r2SCAN predicts that Rh migration by the interstitial mechanism in Ti2AlC (space group P63/mmc) has a magnetic moment of Rh (at the transition state) of 0 μB, a relaxation volume (at the transition state) of 10.3 Å³, a shortest Rh-Al distance (at the transition state) of 2.29 Å and a shortest Rh-Ti distance (at the transition state) of 2.51 Å.

r2SCAN predicts that the point defect $\mathrm{Rh_{Al}}$ in cubic aluminium (space group Fm-3m) has a magnetic moment of Rh of 0 μB, a relaxation volume of -7.5 Å³ and a shortest Rh-Al distance of 2.77 Å.

r2SCAN gives interstitial Rh diffusion in hexagonal titanium (space group P6$_{3}$/mmc) a magnetic moment of Rh (at the transition state) of 0 μB, a relaxation volume (at the transition state) of 17.3 Å³ and a shortest Rh-Ti distance (at the transition state) of 2.26 Å.